Calculated properties

Formula; Space group; System; Theory; Result
SC16 gallium arsenide; -; +2.25% equibiaxial strain in (111); bond-order (force field); softest optical mode frequency at q = 0 (negative if unstable) 50.29 cm⁻¹
orthorhombic La2Al3Ge; Pmm2; -; DFT-PBEsol; formation energy per atom -0.6 eV per atom
SbAs2P9; P1; -; optB88-vdW; "density of states N(E) averaged over approximately E_F ± 0.4 eV 0.186 states/eV per atom; mixing energy relative to AsP3 and SbP3 in the Pm structure 5.862 meV atom⁻¹"
tetragonal Zr5Zn; P4/mmm; -; DFT-HSE06; computed band-gap energy 0.0 eV
Zr4N; Cmmm; -; DFT-PBEsol; softest optical mode frequency at q = 0 (negative if unstable) 34.47 cm⁻¹
monoclinic HfZrSe2Te2; Cm; +1.5% equibiaxial strain in (100); r²SCAN+D3(BJ); computed direct gap E_g,dir 0.184 eV
Tl2SnZn2Te4; C2/m; -; DFT-r2SCAN; softest optical mode frequency at q = 0 (negative if unstable) 25.65 cm⁻¹
monoclinic TeSe2; C2/m; ε_[001] = -1%, uniaxial; optB88-vdW; computed direct gap E_g,dir 0.541 eV